At the r²SCAN+rVV10 level, the etch step (*Si)3SiCl + NH3(g) → (*Si)3Si(NH2) + HCl(g) (NH3 replacing Cl) on Si(111) surface with each topmost Si atom bonded to one Cl atom (simulation box with 1.15 nm² in-plane area) (remark: its k-points omit Γ, so the gap may be too wide) shows a highest occupied level of the slab (before the step, relative to vacuum) of -6.03 eV, a lowest unoccupied level of the slab (before the step, relative to vacuum) of -4.71 eV, a highest occupied level of the slab (after the step, with any gaseous product gone, relative to vacuum) of -5.76 eV and a lowest unoccupied level of the slab (after the step, with any gaseous product gone, relative to vacuum) of -4.46 eV. At the r²SCAN+rVV10 level, the etch step *ZrF + HF(g) → *ZrF-F + H (on 1 O), where F is shared with Zr (HF splitting its H-F bond; once the site has reacted with 1 HF) on bare monoclinic ZrO2(001) (1.07 nm² cell) (remark: the surface is metastable, as it has a lower form) shows a highest occupied level of the slab (before the step, relative to vacuum) of -7.58 eV, a lowest unoccupied level of the slab (before the step, relative to vacuum) of -3.63 eV and a change in the cell's outward dipole (with the products adsorbed, from the surface before the step) of 0.00 e Å.